First-principles data

TaW4N5 (P-6m2), neutral N vacancy (site 3 of 3), 40-atom cell, from the pure elements; PET-OMAD-S (machine-learned potential); defect formation energy: 0.48 eV